Calculated properties

ZnSnSSe (P3m1) by HSE06 (remark: doubtful: it includes the strain energy of another functional's geometry) → formation enthalpy -0.54 eV/atom
InZnHf4C2 (P-6m2) by HSE06 → density of electronic states g(E) within roughly 0.2 eV on either side of the Fermi level 0.352 states/eV per atom
Cu2InSn (Pmmn), (100) surface, 4.1 Å film by LDA → work function 4.44 eV
NiCdF4 (100) surface (Cmmm), 10.4 Å thick film by r2SCAN+rVV10 → conduction band minimum below the vacuum level 5.73 eV